Calculated properties

orthorhombic gadolinium scandate / DFT (r2SCAN) / calculated density: 6.65 g/cc / energy relative to competing phases: -6 meV atom⁻¹ / atomization energy per atom: 7.10 eV per atom; vs observed: density 6.638 g/cm³ (perovskite, from unit-cell volume)
barium uranate (#57) / DFT (r2SCAN) / calculated density: 7.49 g/cc / energy relative to competing phases: -70 meV atom⁻¹ / atomization energy per atom: 6.59 eV per atom; vs observed: density 7.56 g/cm³ (orthorhombic, 298 K)
Ag₇Al₂ (#164) / DFT (r2SCAN) / calculated density: 8.90 g/cc / energy relative to competing phases: 53 meV atom⁻¹ / atomization energy per atom: 3.04 eV per atom / density of states at the Fermi level: 0.27 per eV per atom
SrMg3SiN4 (I41/a) / DFT (r2SCAN) / calculated density: 3.62 g/cc / energy relative to competing phases: -48 meV atom⁻¹ / atomization energy per atom: 4.60 eV per atom
Pb2SiO6 (Ibam) / DFT (r2SCAN) / calculated density: 5.94 g/cc / atomization energy per atom: 4.46 eV per atom
Mg₃Ag₂ (#139) / r2SCAN+rVV10 / calculated density: 5.15 g/cc / energy relative to competing phases: 6 meV atom⁻¹ / atomization energy per atom: 2.52 eV per atom / density of states at the Fermi level: 0.26 per eV per atom
gamma titanium aluminide / DFT (r2SCAN) / calculated density: 3.86 g/cc / atomization energy per atom: 4.58 eV per atom / density of states at the Fermi level: 0.76 per eV per atom; vs observed: TiAl (L1_0, P4/mmm): cohesive energy 4.51 eV per atom; TiAl (γ, tetragonal, P4/mmm): density 3.84 g/cm³
Zr₂CoP (#11) / DFT (PBEsol) / calculated density: 7.00 g/cc / energy relative to competing phases: -1 meV atom⁻¹ / density of states at the Fermi level: 0.87 per eV per atom
Zr₂Ru (#123) / DFT (r2SCAN) / calculated density: 8.20 g/cc / energy relative to competing phases: 22 meV atom⁻¹ / atomization energy per atom: 6.35 eV per atom / density of states at the Fermi level: 0.57 per eV per atom
Ca2FeNi16 (R3m) / DFT (r2SCAN) / calculated density: 7.56 g/cc / energy relative to competing phases: 21 meV atom⁻¹ / atomization energy per atom: 4.44 eV per atom / density of states at the Fermi level: 0.91 per eV per atom
NaAlTe₂ (#72) / DFT (r2SCAN) / calculated density: 4.26 g/cc / atomization energy per atom: 3.13 eV per atom
Hf3GaC2 (P63/mmc) / DFT (PBEsol) / calculated density: 11.82 g/cc / energy relative to competing phases: -13 meV atom⁻¹ / density of states at the Fermi level: 0.23 per eV per atom